{"formula": "H-Si(110) surface with each top Si atom singly terminated", "case": "etch step (*Si)(*SiH)2SiH + Cl2(g) → (*Si)(*SiH)2SiCl + HCl(g) (Cl2 replacing H), 1.25 nm² cell", "xc": "rev-vdW-DF2//r2SCAN+rVV10", "remark": "not checked against measurements", "E_rxn (non-interacting products minus non-interacting reactants) [eV]": -2.57}
{"formula": "NH2* + O* → NH* + OH* on the Si-terminated PtSi(011) surface (b < a < c)", "xc": "optB88-vdW//rev-vdW-DF2", "remark": "not checked against measurements; the surface itself rearranges", "energy of reaction with all species adsorbed separately [eV]": 0.35}